Crystal, Functional, Remark, Result
P6/mmm NbAu2(11-20) on Pnnm FeP2(101), r2SCAN+rVV10 with HSE06 band edges, this method failed a lab check: a barrier's change between two metals on one substrate, electron barrier height 0.924 eV; hole barrier height 0.691 eV
CuCrO2 (1-102)/monoclinic Ga2O3 (100) stack, r2SCAN+rVV10, -, ideal work of separation (W_sep) 1.97 J/m^2; minimum distance across the interface d_min 1.94 Å; potential step due to the interface dipole -0.0699 eV